Computed values

1. LaCrO4 in I4_1/amd: r²SCAN+U La phonon band center 136 cm^-1, Cr phonon band center 397 cm^-1, O phonon band center 400 cm^-1
2. Ba2CuO3 in Immm, at 600 K: r²SCAN κ_lat (a axis) 2.5 W/m·K, lattice thermal conductivity along the b axis 2.9 W/m·K, lattice thermal conductivity κl in the c direction 2.7 W/m·K